At the r²SCAN level, an O atom (bonded to 1 Ga and 2 Zn; 3.71 Å from the defect) at interstitial H (charge +1; as a hydroxyl; nearest metals Ga at 2.4 Å, Zn at 2.5 Å, Zn at 2.7 Å, Zn at 2.7 Å and Zn at 3.2 Å) in amorphous InGaZnO4 of low density (4.75 g/cm³) (remark: not checked against measurements; a learned potential made the glass; without the cell's charged background, about 0.2 eV higher per unit of positive charge; with the core hole its sign may differ) shows an initial-state O 1s binding-energy shift (relative to its element's mean in the defect-free film) of -0.21 eV and an initial-state O 1s binding-energy shift (relative to the same atom without the defect) of 0.14 eV.